First-principles data

Q: What does r2SCAN+rVV10 give for Ti<sub>2</sub>AlN(0001) [P6<sub>3</sub>/mmc] on a Dy<sub>2</sub>O<sub>3</sub>(110) [Ia-3] substrate?
A: The minimum distance across the interface d<sub>min</sub> is 1.96 Å and the dipole-induced potential shift at the interface is 3.26 eV.

Q: What does r2SCAN+rVV10 give for NbPd<sub>3</sub>(001) [I4/mmm] on a Na<sub>2</sub>S<sub>5</sub>(011) [Pnma] substrate?
A: The minimum distance across the interface d<sub>min</sub> is 2.40 Å and the dipole-induced potential shift at the interface is 0.39 eV.

Q: What does r2SCAN+rVV10 give for HfN(100) [Fm-3m] on a NaYS<sub>2</sub>(10-11) [R-3m] substrate?
A: The minimum distance across the interface d<sub>min</sub> is 2.49 Å and the dipole-induced potential shift at the interface is -0.41 eV.

Task: estimate the r2SCAN+rVV10 result for SrSn(010) [Cmcm] on a BaTiO<sub>3</sub>(110) [P4mm] substrate.
Answer: minimum distance across the interface d<sub>min</sub> 2.31 Å and dipole-induced potential shift at the interface -1.57 eV

Q: What does r2SCAN+rVV10 give for P63/mmc Co(0001) on R-3m CsICl2(12-32)?
A: The minimum distance across the interface d<sub>min</sub> is 2.36 Å and the dipole-induced potential shift at the interface is 1.01 eV.

Task: estimate the r2SCAN+rVV10 result for TiRu(100) [Pm-3m] on a KPrTe<sub>2</sub>(10-14) [R-3m] substrate.
Answer: minimum distance across the interface d<sub>min</sub> 2.59 Å and dipole-induced potential shift at the interface 0.37 eV

Q: What does r2SCAN+rVV10 give for Ti<sub>2</sub>Se(100) [Pnnm] on a KI(100) [Fm-3m] substrate?
A: The minimum distance across the interface d<sub>min</sub> is 2.86 Å and the dipole-induced potential shift at the interface is 2.01 eV.

Q: What does r2SCAN+rVV10 give for TaO<sub>2</sub>(110) [P4<sub>2</sub>/mnm] on an InGaN<sub>2</sub>(110) [Pmc2<sub>1</sub>] [wurtzite (10-10)] substrate?
A: The minimum distance across the interface d<sub>min</sub> is 1.92 Å and the dipole-induced potential shift at the interface is 0.71 eV.

Task: estimate the r2SCAN+rVV10 result for Ni<sub>3</sub>Se<sub>2</sub>(10-11) [R32] on a PbZrO<sub>3</sub>(001) [Pbam] substrate.
Answer: minimum distance across the interface d<sub>min</sub> 2.00 Å and dipole-induced potential shift at the interface 0.96 eV

Task: estimate the r2SCAN+rVV10 result for LaRu<sub>2</sub>(110) [Fd-3m] on a Ga<sub>2</sub>O<sub>3</sub>(01-12) [R-3c] substrate.
Answer: minimum distance across the interface d<sub>min</sub> 2.03 Å and dipole-induced potential shift at the interface -0.51 eV

Task: estimate the r2SCAN+rVV10 result for ErMg(100) [Pm-3m] on an AgCu<sub>2</sub>PS<sub>4</sub>(010) [Pmn2<sub>1</sub>] substrate.
Answer: minimum distance across the interface d<sub>min</sub> 2.51 Å and dipole-induced potential shift at the interface -2.17 eV

Q: What does r2SCAN+rVV10 give for I41/amd Mo2N(001) on I-42d CuAlTe2(001)?
A: The minimum distance across the interface d<sub>min</sub> is 2.76 Å and the dipole-induced potential shift at the interface is -1.90 eV.

Q: What does r2SCAN+rVV10 give for Rh(100) [Fm-3m] on a SrZrO<sub>3</sub>(010) [Pnma] substrate?
A: The minimum distance across the interface d<sub>min</sub> is 2.08 Å and the dipole-induced potential shift at the interface is 1.39 eV.

Q: What does r2SCAN+rVV10 give for CoB(210) [Pnma] on a Pb<sub>2</sub>ZrTiO<sub>6</sub>(110) [I4mm] [perovskite (100)] substrate?
A: The minimum distance across the interface d<sub>min</sub> is 1.96 Å and the dipole-induced potential shift at the interface is 1.33 eV.

Q: What does r2SCAN+rVV10 give for Ir(110) [Fm-3m] on a CoSb<sub>3</sub>(110) [Im-3] substrate?
A: The minimum distance across the interface d<sub>min</sub> is 2.48 Å and the dipole-induced potential shift at the interface is 0.95 eV.

Q: What does r2SCAN+rVV10 give for CoSn<sub>2</sub>(101) [I4/mcm] on a PdP<sub>2</sub>O<sub>6</sub>(010) [Pmna] substrate?
A: The minimum distance across the interface d<sub>min</sub> is 1.97 Å.

Q: What does r2SCAN+rVV10 give for TiAlN<sub>2</sub>(001) [P4/mmm] [rock salt (100)] on a SrAs(10-10) [P-62m] substrate?
A: The minimum distance across the interface d<sub>min</sub> is 2.60 Å and the dipole-induced potential shift at the interface is -0.98 eV.

Task: estimate the r2SCAN+rVV10 result for HfRu(111) [Pm-3m] on a TiS<sub>2</sub>(0001) [P-3m1] substrate.
Answer: minimum distance across the interface d<sub>min</sub> 2.29 Å and dipole-induced potential shift at the interface -1.76 eV

Q: What does r2SCAN+rVV10 give for ErMg(100) [Pm-3m] on a Sb<sub>2</sub>S<sub>3</sub>(100) [Pnma] substrate?
A: The minimum distance across the interface d<sub>min</sub> is 2.47 Å and the dipole-induced potential shift at the interface is -2.05 eV.

Q: What does r2SCAN+rVV10 give for Fm-3m Ir(111) on Immm Sr2PdO3(001)?
A: The minimum distance across the interface d<sub>min</sub> is 3.04 Å and the dipole-induced potential shift at the interface is 2.66 eV.

Task: estimate the r2SCAN+rVV10 result for P-3m1 TiTe2(0001) on P3121 Te(10-10).
Answer: minimum distance across the interface d<sub>min</sub> 3.46 Å and dipole-induced potential shift at the interface 0.29 eV

Task: estimate the r2SCAN+rVV10 result for ZrSiSe(001) [P4/nmm] on a La<sub>2</sub>O<sub>2</sub>Te(102) [I4/mmm] substrate.
Answer: minimum distance across the interface d<sub>min</sub> 3.21 Å and dipole-induced potential shift at the interface 1.23 eV

Task: estimate the r2SCAN+rVV10 result for Sb<sub>2</sub>Te(0001) [P-3m1] on a MgSc<sub>2</sub>S<sub>4</sub>(110) [Fd-3m] substrate.
Answer: minimum distance across the interface d<sub>min</sub> 2.96 Å and dipole-induced potential shift at the interface -0.11 eV

Task: estimate the r2SCAN+rVV10 result for LuS(100) [Fm-3m] on a Ca<sub>3</sub>WO<sub>6</sub>(010) [P2<sub>1</sub>/c] substrate.
Answer: minimum distance across the interface d<sub>min</sub> 2.01 Å and dipole-induced potential shift at the interface -0.60 eV